Computed values

Task: estimate the r²SCAN+U result for KLuTi2O6 (R3, No. 146).
Answer: formation energy -3.26 eV/atom

Q: What does r²SCAN give for HfTi2Ni9 (P6_3/mmc, No. 194)?
A: The formation energy is -0.46 eV/atom.

Q: What does HSE06 give for MgAl2O(BO3)2 (P-31c, No. 163)?
A: The formation energy is -2.87 eV/atom.

Task: estimate the r²SCAN result for CaC2 (P3_121, No. 152).
Answer: formation energy -0.13 eV/atom
When CaC2 (C11, I4/mmm) is measured, the formation enthalpy is -59.8 kJ/mol, or -0.207 eV/atom (298 K).

Q: What does r²SCAN give for CaNiGe (Pnma) (no spin)?
A: The formation energy is -0.54 eV/atom.

Q: What does r²SCAN+rVV10 give for AgOCN (P2_1/m, No. 11)?
A: The formation energy is -0.29 eV/atom.
Experimentally, AgOCN (P21/m) has a formation enthalpy of -21.1 kcal/mol (cyanate, 298 K).

Q: What does r²SCAN give for Cs2CrCl4 (Cmce, No. 64)?
A: The formation energy is -1.97 eV/atom.

Task: estimate the PBE result for HfO2 (P-3m1).
Answer: formation energy -3.23 eV/atom
In the lab, HfO2 (phase not stated) shows a formation enthalpy of -1094 kJ/mol.